DFT results

rhombohedral K2GeTeO6 (R3) | r2SCAN | calculated energy band gap 3.69 eV